Simulation summary

[DFT-HSE06] an O vacancy near the interface of amorphous La2O3 on amorphous HfO2, 4.9 Å into the amorphous La2O3 from interface 1, at a site bonded to 4 La (remark: one site in one model; this method missed its lab check): effective correlation energy U_eff at charge state -1 = 0.19 eV
[DFT-r2SCAN] vacancy on the C site near the SiO₂-on-4H-SiC(11-20) interface, 0.7 Å into the 4H-SiC from interface 1, at a site bonded to 4 Si (remark: one site in one model; the defect moves or rebonds away from this site; includes a wider rearrangement of the stack; the same calculation in HSE06 missed its lab check): effective correlation energy U_eff at charge state 0 = 1.52 eV, effective correlation energy U_eff at charge state -1 = 0.19 eV
[TASK] near-interface N_O in an a-SiO₂/a-InGaZnO₄ stack, 1.3 Å into the amorphous InGaZnO4 from interface 1, at a site bonded to 1 Ga + 2 In (remark: one site in one model; includes a wider rearrangement of the stack; a lower state of another sort isn't counted; not converged with the cell's size; an unsure charge correction; the same calculation in HSE06 missed its lab check): effective correlation energy U_eff at charge state +4 = 0.63 eV
[DFT-r2SCAN] O_i defect in amorphous In-Ga-Zn oxide, cation ratio In:Ga:Zn = 4:2:3, at a site where it rests at charge 0 as a peroxide ion, with O bonded to In at 2.14 Å, In at 2.25 Å, In at 2.34 Å, and O bonded to In at 2.15 Å (remark: a learned potential made the glass; not checked against measurements, and a related check on crystals missed; a single hole may be bound too weakly; one site in one model; includes a lasting rearrangement of the glass): effective electron correlation energy (U) = -0.39 eV